Simulation summary

HSE06 predicts that Al$_4$N$_2$AsSb in Pmm2 has a volume per atom of 17 Å3/atom.
PBEsol gives In$_2$Al$_5$As$_6$Sb in R3m a volume per atom of 25 Å3/atom.
r2SCAN predicts that Mg$_2$La$_3$Ag in P4/mmm has a volume per atom of 30 Å3/atom.
r2SCAN gives BaSrCa$_2$O$_4$ in Cmmm a volume per atom of 17 Å3/atom.